DFT results

amorphous Ta$_{2}$O$_{5}$ surface with an OH density of 4.7 nm⁻², reaction MoCl5 → MoCl4* + Cl* at a full inhibitor layer of aniline (bound by aniline + OH* → C6H6N* + H2O; 3.9 per nm²), less one molecule per cell,, slab cell with a surface area of 1.27 nm²
functional: r²SCAN+rVV10
remark: an unconfirmed saddle; one patch of a glass that a learned potential made; the slab has a lower form
q$_{Bader}$ of the reacting Ta atom at the transition state: 3.00 e
q$_{Bader}$ of the reacting O atom at the transition state: -1.22 e
q$_{Bader}$ of the reacting Mo atom at the transition state: 1.93 e
q$_{Bader}$ of the reacting Cl atom at the transition state: -0.65 e